DFT results

Within r²SCAN, a Ga atom (bonded to 4 O; 2.94 Å from the defect) at interstitial H (charge -1; as H on metal; nearest metals Ga at 1.6 Å, Ga at 2.0 Å, Ga at 2.7 Å, Ga at 2.9 Å and Ga at 2.9 Å) in Ga2O3 (amorphous) (remark: not checked against measurements; a learned potential made the glass; usually not the lowest form at this charge; without the cell's charged background, about 0.2 eV higher per unit of positive charge; with the core hole its sign may differ) is found to have a ΔEB(Ga 1s, initial state) with respect to the pristine-film Ga average of -0.37 eV and an initial-state gallium 1s core-electron binding energy minus that of the same atom without the defect of -0.23 eV.
A Ga atom (bonded to 4 O; 2.57 Å from the defect) at interstitial H (charge -1; as a hydroxyl; nearest metals Ga at 2.4 Å, Ga at 2.5 Å, Ga at 2.6 Å, Ga at 2.6 Å and Ga at 2.9 Å) in amorphous Ga-Zn mixed oxide with a molar Ga-to-Zn ratio of 5:1 was studied in r²SCAN (remark: not checked against measurements; a learned potential made the glass; metals trap two of the electrons; includes a lasting rearrangement of the glass; without the cell's charged background, about 0.2 eV higher per unit of positive charge; with the core hole its sign may differ), where its ΔEB(Ga 1s, initial state) with respect to the pristine-film Ga average equals -0.03 eV and its initial-state gallium 1s core-electron binding energy minus that of the same atom without the defect equals 0.31 eV.